DFT results

formula & space group & system & method & result \\
\hline
NiCO$_5$ & No. 1 & O$_{i}^{0}$, 35-atom cell & DFT-r2SCAN & maximum local spin moment 1.526 μB \\
SrCaNi$_4$Sn$_2$ & No. 187 & - & DFT-r2SCAN & lattice constant a 4.335 Å; c-axis lattice parameter 10.14 Å \\